Crystal	Space group	Theory	Unsigned degree of spin polarisation at EF [%]	Ferromagnetic stabilization energy relative to the lowest competing magnetic order [meV per magnetic atom]
Mn3Co4Ge	I4/mmm, no. 139	r2SCAN	91	104.5